PW91 run on SrSnP (P4/nmm) (remark: doubtful: it includes the strain energy of another functional's geometry) finished: formation energy from the elements = -0.83 eV/atom
PBE run on indium oxide (In2O3) (C2/m) (remark: doubtful: it includes the strain energy of another functional's geometry) finished: formation energy from the elements = -1.46 eV/atom [experiment: In2O3 (bixbyite, Ia-3): formation enthalpy = -926 kJ/mol]